First-principles data

When Cd3 La4 Li1 in I4/mmm, no. 139 is calculated with DFT-r2SCAN, the absorption of a small sphere in water (400 to 700 nm) is 24 μm²/μm³ and the absorption of a small sphere in water (700 to 1350 nm) is 5.8 μm²/μm³.